First-principles data

| compound | symmetry | case | functional | remark | result |
|---|---|---|---|---|---|
| amorphous In-Zn oxide (In:Zn = 1:5) | - | Zn atom (bonded to 4 O at 1.98 to 2.00 Å), defect-free, quenched sample 3 | HSE06 on r2SCAN geometries | such values missed their lab check; a learned potential made the glass; the sign means little, as η is near 1 | ⁶⁷Zn NMR quadrupolar coupling parameter C_Q 6.6 MHz |
| perovskite SrTiO$_{3}$/SrHfO$_{3}$ (110) superlattice | - | 1 + 3 cation monolayers per repeat, unstressed cell, P21, pseudocubic axes (a ≤ b), single domain, 0 K, clamped (fixed strain) | r2SCAN+rVV10 with PBEsol's Born charges and ε∞ | not checked against measurements; the cell is polar, so this may be a frozen ferroelectric's response; omits the quantum motion that keeps real SrTiO3 non-polar | smallest principal component of the static permittivity tensor 26.6; second-largest principal static dielectric constant 32.8; maximum principal static relative permittivity 37.3 |
| reaction NiCp(NO)* → Ni(NO)* + (Cp)* on Ni/Si-terminated NiSi(111) precovered with 2.6 N(CH3)2 per nm² | - | surface cell area 1.16 nm² | harmonic transition-state theory on r2SCAN+rVV10//rev-vdW-DF2 | the same calculation in rev-vdW-DF2 missed its lab check on clean surfaces' barriers; the layer rearranges into a higher form than its reference, and a lower one may exist; the path may rise further; only an estimate, as no saddle converged; may be too fast, as any rise to the separated fragments isn't counted | log₁₀ of the reaction probability per gas-surface collision at 300 °C, without blocking by the layer 0.0 |
| amorphous phase of In-Ga-Zn-O with 3:1:1 cation stoichiometry | - | O atom (bonded to 2 In and 1 Ga; 2.93 Å from the defect) at an O vacancy holding one H (charge +1; as H on metal; the missing O was bonded to 2 In and 1 Ga; nearest metals Ga at 1.8 Å, In at 2.1 Å, In at 2.6 Å, In at 3.2 Å and In at 3.7 Å) | DFT (r2SCAN) | not checked against measurements; a learned potential made the glass; without the cell's charged background, about 0.2 eV higher per unit of positive charge; with the core hole its sign may differ | initial-state chemical shift of the O 1s binding energy from its mean in the defect-free film 0.16 eV; initial-state oxygen 1s core-electron binding energy minus that of the same atom without the defect 0.08 eV |
| gaseous MoO2(acac) | - | name: (acetylacetonato)dioxomolybdenum | binary-encounter-Bethe (BEB) theory on G0W0 levels//ωB97X-D3(BJ) | not checked against measurements | electron-impact ionisation rate coefficient for Maxwellian electrons at kT = 2 eV 5.1e-16 m³/s; electron-impact ionisation rate coefficient for Maxwellian electrons at kT = 3 eV 4e-15 m³/s; electron-impact ionisation rate coefficient for Maxwellian electrons at kT = 5 eV 2.6e-14 m³/s; electron-impact ionisation rate coefficient for Maxwellian electrons at kT = 10 eV 1.4e-13 m³/s |
| adsorbate-free Mo(110) | - | Co atom (bonded to 5 C, and to Mo of the surface) of intact adsorbed dicobalt hexacarbonyl tert-butylacetylene, areal coverage of 0.65 per square nanometer | RPBE ΔSCF on r2SCAN+rVV10 geometries | not checked against measurements; partly dissociated, with a bond stretched by over 18%; less sure for a transition metal in a compound | core-level Co 2p3/2 binding-energy shift (relative to Co bonded to 5 C and Co in gaseous CCTBA, after adding the adsorbate-free surface's work function) -3.01 eV |
| F-covered monoclinic HfO$_{2}$(-111), 18.3 F atoms/nm² | - | reaction Hf(HCOO)2* + 2 F* → Hf vacancy + HfF2(HCOO)2(g) at a top Hf atom (originally bonded to 6 F; already out on the surface, 6.3 Å from its lattice site), restructured surface, 1.31 nm² supercell | HSE06-D3(BJ)//r2SCAN+rVV10 | not checked against measurements; includes a rearrangement of the surface; the surface has many rebuilt forms, and lower ones may exist; the surface is metastable, as it has a lower form | ΔE$_{des}$ of the etch product 3.45 eV |
| an O vacancy near the interface of amorphous La2O3 on amorphous SiO2 | - | 3.1 Å into the amorphous La2O3 from interface 1, at a site bonded to 4 La | HISS | one site in one model; a lower structure may be missing; the same calculation in HSE06 missed its lab check | effective correlation energy U for defect charge q = +1 0.36 eV |
| SiF$_{3}$-N(SiH$_{3}$)$_{2}$ + HF reaction in water (Si–N bond breaking, silicon nitride cluster model) | - | 1 explicit waters beyond the reactants, c(etchant) = 1 mol/L, associative | r2SCAN-D4/SMD//B3LYP-D4 | this method missed its lab check; ωB97M-V's Si-N barriers are far below those from measured etch rates | ΔG‡(25 °C, largest rise from reactants or any earlier minimum) 56.2 kJ/mol; log10 of the per-bond transition state theory rate in s⁻¹ at 25 °C in 1 M etchant 2.9 |
| aqueous-phase H$_{2}$O$_{2}$ oxidation of the SiH$_{2}$(SiH$_{3}$)-SiH$_{3}$ cluster model of Si at its Si-Si bond | - | single-step oxidation, etchant concentration 1 mol L⁻¹, no added explicit H2O | PBE0-D3(BJ)/SMD//B3LYP-D4 | this method missed its lab check | relative Gibbs energy of the pre-reactive complex (25 °C, separated reactants as zero) 24.6 kJ/mol; transition-state Gibbs free energy relative to separated reactants, formation of 2 Si-O bonds with Si-Si and O-O cleavage at 25 °C 163.5 kJ/mol; free energy of the product complex with respect to the isolated reactants at 25 °C -451.1 kJ/mol |
| P at the In site near the interface of pseudomorphic In$_{0.5}$Ga$_{0.5}$As on an InP(001) substrate | - | 3.8-Å depth into InP relative to interface 1, bonded to 4 P atoms | hybrid DFT (HSE06) | one site in one model; one charge is only metastable; this method missed its lab check | ε(+1/0) − E$_{VBM}$, In$_{0.5}$Ga$_{0.5}$As 0.54 eV; (+1/0) charge transition level below the CBM of In$_{0.5}$Ga$_{0.5}$As -0.02 eV; ε(+1/0) − E$_{VBM}$, InP 1.00 eV; (+1/0) charge transition level below the CBM of InP 0.32 eV; ε(0/-1) − E$_{VBM}$, In$_{0.5}$Ga$_{0.5}$As 1.26 eV; (0/-1) charge transition level below the CBM of In$_{0.5}$Ga$_{0.5}$As -0.75 eV |
| a-InGaO (In:Ga = 1:1) | - | O atom (bonded to 4 In; 3.24 Å from the defect) at an O vacancy with one H 2.5 Å away (charge -1; as H on metal; the missing O was bonded to 3 In; the metals nearest to the vacant site are In at 1.6 Å, In at 1.9 Å, In at 2.2 Å, Ga at 3.2 Å and In at 3.5 Å) | DFT (r2SCAN) | such values missed their lab check; a learned potential made the glass; metals trap two of the electrons, and in HSE06 such forms are almost never as stable as charge +1; the sign means little, as η is near 1 | oxygen-17 quadrupolar coupling C_Q -2.30 MHz; quadrupole asymmetry parameter η 0.99 |
| α-cristobalite SiO2(101) with 4.9 single silanols per nm² | - | band of the C-H stretch of CH2 bonded to C and N (the higher in wavenumber of 2 such; 7 modes per cell) at the reacting site after the step O-H* + Hf(NEt2)4 → O-Hf(NEt2)3* + HNEt2, 1.6 nm² cell | DFT-PBEsol | such values missed their lab check in r2SCAN+rVV10; the product may have lower forms | intensity-weighted mean harmonic frequency 2900 cm⁻¹ |
| baddeleyite (ZrO$_{2}$) | - | Sc–C complex ($\mathrm{Sc_{Zr}}$–$\mathrm{C_{O}}$), charge 0, spin 1/2, on the O site with 3 Zr at a mean 2.09 Å, about C1 symmetry, nucleus: C with 1 O at 1.41 Å, 3 Zr at 2.22 to 2.81 Å and 1 Sc at 2.30 Å, part of the defect and with the most spin | DD-PBE0 on HSE06 geometries | this charge is never the stable one | isotropic ¹³C hyperfine coupling constant 69.2 MHz; ¹³C anisotropic hyperfine parameter b (A∥ = a + 2b) 58.1 MHz; integrated spin magnetization in the atom's Voronoi volume 0.629 electrons |
| SiCl3 adsorbed on Si/Ti-terminated Ti5Si3(0001) | - | - | r2SCAN+rVV10//rev-vdW-DF2 | the same calculation in rev-vdW-DF2 missed its lab check; run without spin, with rev-vdW-DF2's change with spin added; the program warned about an electronic state | reaction energy to form it from the gases HCl, SiH$_{4}$ and H$_{2}$ -5.30 eV |
| cubic Y2O3 | Ia-3 | Hf on Y's site next to N on O's site, charge +1, spin 1/2, on the Y site with 6 O at a mean 2.28 Å, about C1 symmetry, nucleus: O with 4 Y at 2.21 to 2.34 Å, 4.66 Å from the atom with the most spin | PBEsol on HSE06 geometries | - | Fermi contact hyperfine coupling a$_{iso}$ of ¹⁷O -4.88 MHz; anisotropic ¹⁷O hyperfine coupling constant b (A∥ = a + 2b) -3.56 MHz; e²qQ/h for ¹⁷O -0.71 MHz; integrated spin magnetization in the atom's Voronoi volume 0.023 electrons |